formula, system, method, remark, result
gaseous PtI, name: platinum monoiodide, ωB97M-V//ωB97X-D3(BJ), the ion may have a lower form, energy of the relaxed cation relative to the cation at the neutral geometry 0.00 eV
gaseous InMe2(OCH2CF3), "name: dimethyl(2,2,2-trifluoroethoxo)indium", ωB97M-V//ωB97X-D3(BJ), -, energy of the relaxed cation relative to the cation at the neutral geometry -0.82 eV
gaseous In(vinyl)3, name: trivinylindium, ωB97M-V//ωB97X-D3(BJ), -, energy of the relaxed cation relative to the cation at the neutral geometry -0.99 eV; anion energy change on optimisation from the neutral molecule's geometry -0.40 eV
gaseous O3, name: ozone, ωB97M-V//ωB97X-D3(BJ), spin-contaminated; DFT may falsely share the charge between the ion's pieces, change in the cation's energy on relaxing from the neutral's geometry (the cation is much stretched) -0.47 eV
gaseous Al2Cl6, name: aluminium trichloride dimer, ωB97M-V//ωB97X-D3(BJ), -, energy of the relaxed cation relative to the cation at the neutral geometry -0.90 eV
gaseous Al(MeCp)Me2, name: dimethyl(methylcyclopentadienyl)aluminium, ωB97M-V//ωB97X-D3(BJ), -, energy of the relaxed cation relative to the cation at the neutral geometry -0.29 eV
gaseous CFCl2Br, name: bromodichlorofluoromethane, ωB97M-V//ωB97X-D3(BJ), -, energy of the optimised cation (weakly bound fragments) relative to the cation at the neutral geometry -0.59 eV
gaseous TaI4, name: tantalum tetraiodide, ωB97M-V//ωB97X-D3(BJ), -, energy of the relaxed cation relative to the cation at the neutral geometry -0.08 eV; anion energy change on optimisation from the neutral molecule's geometry -0.31 eV
gaseous Nb(SH)5, name: pentakis(sulfanyl)niobium, ωB97M-V//ωB97X-D3(BJ), -, ΔE for cation relaxation from the neutral equilibrium structure to a rearranged structure -0.95 eV; anion energy change on optimisation from the neutral molecule's geometry -0.77 eV
gaseous Sc(SH)3, name: tris(sulfanyl)scandium, ωB97M-V//ωB97X-D3(BJ), -, energy of the relaxed cation relative to the cation at the neutral geometry -1.01 eV; anion energy change on optimisation from the neutral molecule's geometry -0.31 eV
gaseous HfClBr3, name: tribromochlorohafnium, ωB97M-V//ωB97X-D3(BJ), -, energy of the relaxed cation relative to the cation at the neutral geometry -0.51 eV; anion energy change on optimisation from the neutral molecule's geometry -0.51 eV
gaseous SiCl(NMe2)3, name: chlorotris(dimethylamino)silane, ωB97M-V//ωB97X-D3(BJ), -, energy of the relaxed cation relative to the cation at the neutral geometry -0.68 eV
gaseous Hf(tBu)(OMe)3, name: (tert-butyl)trimethoxohafnium, ωB97M-V//ωB97X-D3(BJ), -, energy of the relaxed cation relative to the cation at the neutral geometry -0.82 eV
gaseous SiH2(NiPr2), name: (diisopropylamido)dihydridosilicon, ωB97M-V//ωB97X-D3(BJ), -, energy of the relaxed cation relative to the cation at the neutral geometry -0.85 eV; anion energy change on optimisation from the neutral molecule's geometry -0.71 eV
gaseous SiF3(hfac), name: trifluoro(hexafluoroacetylacetonato)silane, ωB97M-V//ωB97X-D3(BJ), -, ΔE for cation relaxation from the neutral equilibrium structure to a rearranged structure -0.60 eV; anion energy change on optimisation from the neutral molecule's geometry -1.16 eV
gaseous SiMe2(OEt), name: ethoxodimethylsilicon, ωB97M-V//ωB97X-D3(BJ), -, energy of the relaxed cation relative to the cation at the neutral geometry -1.26 eV; anion energy change on optimisation from the neutral molecule's geometry -0.62 eV
gaseous MoOClBr, name: bromochlorooxomolybdenum, ωB97M-V//ωB97X-D3(BJ), -, energy of the relaxed cation relative to the cation at the neutral geometry -0.31 eV; anion energy change on optimisation from the neutral molecule's geometry -0.11 eV
gaseous Ru(MeCp)(NH2), name: amido(methylcyclopentadienyl)ruthenium, ωB97M-V//ωB97X-D3(BJ), -, energy of the relaxed cation relative to the cation at the neutral geometry -0.22 eV
gaseous ZnCl, name: zinc monochloride, ωB97M-V//ωB97X-D3(BJ), -, energy of the relaxed cation relative to the cation at the neutral geometry -0.11 eV; anion energy change on optimisation from the neutral molecule's geometry -0.23 eV
gaseous RuF6, name: ruthenium hexafluoride, ωB97M-V//ωB97X-D3(BJ), a ground state's spin is unsure; the ion may have a lower form, energy of the relaxed cation relative to the cation at the neutral geometry 0.02 eV
gaseous GeH3(NH2), name: aminogermane, ωB97M-V//ωB97X-D3(BJ), -, energy of the relaxed cation relative to the cation at the neutral geometry -0.69 eV
gaseous BrF5, name: bromine pentafluoride, ωB97M-V//ωB97X-D3(BJ), -, energy of the relaxed cation relative to the cation at the neutral geometry -0.55 eV; anion energy change on optimisation from the neutral molecule's geometry -2.21 eV
gaseous Zr(CF3)Cl3, name: trichloro(trifluoromethyl)zirconium, ωB97M-V//ωB97X-D3(BJ), -, ΔE for cation relaxation from the neutral equilibrium structure to a rearranged structure -1.53 eV; anion energy change on optimisation from the neutral molecule's geometry -0.52 eV
gaseous NbEtF4, name: ethyltetrafluoroniobium, ωB97M-V//ωB97X-D3(BJ), -, energy of the relaxed cation relative to the cation at the neutral geometry -1.36 eV; anion energy change on optimisation from the neutral molecule's geometry -0.65 eV
gaseous Re(OH), name: hydroxorhenium, ωB97M-V//ωB97X-D3(BJ), -, energy of the relaxed cation relative to the cation at the neutral geometry -0.05 eV; anion energy change on optimisation from the neutral molecule's geometry -0.24 eV
gaseous Ru(C6H6)(chd), "name: (benzene)(1,3-cyclohexadiene)ruthenium", ωB97M-V//ωB97X-D3(BJ), -, energy of the relaxed cation relative to the cation at the neutral geometry -0.64 eV
gaseous ScCl2(OEt), name: dichloro(ethoxo)scandium, ωB97M-V//ωB97X-D3(BJ), -, energy of the relaxed cation relative to the cation at the neutral geometry -0.72 eV; anion energy change on optimisation from the neutral molecule's geometry -0.26 eV
gaseous RuF(OH), name: fluoro(hydroxo)ruthenium, ωB97M-V//ωB97X-D3(BJ), a ground state's spin is unsure, energy of the relaxed cation relative to the cation at the neutral geometry -0.32 eV
gaseous pyridazine, -, ωB97M-V//ωB97X-D3(BJ), -, energy of the relaxed cation relative to the cation at the neutral geometry -0.60 eV
gaseous LiCl, name: lithium chloride, ωB97M-V//ωB97X-D3(BJ), -, energy of the relaxed cation relative to the cation at the neutral geometry -0.28 eV; anion energy change on optimisation from the neutral molecule's geometry -0.04 eV
gaseous HfH, name: hafnium monohydride, ωB97M-V//ωB97X-D3(BJ), spin-contaminated, energy of the relaxed cation relative to the cation at the neutral geometry -0.06 eV
gaseous IrCp(NH3), name: ammine(cyclopentadienyl)iridium, ωB97M-V//ωB97X-D3(BJ), -, energy of the relaxed cation relative to the cation at the neutral geometry -0.23 eV